Simulation summary

CaZn3Ga in I4mm | DFT (PBEsol) | electronic DOS in a window of about ±0.2 eV centered on the Fermi energy 0.407 states/eV per atom
AuAg in Pmma | AM05 | electronic DOS in a window of about ±0.2 eV centered on the Fermi energy 0.279 states/eV per atom | Fermi velocity averaged over the Fermi surface 11.89 10⁵ m/s